Computed values

crystal	symmetry	method	calculated energy gap [eV]
AgPt2Ra2	No. 71	r²SCAN+rVV10	0.0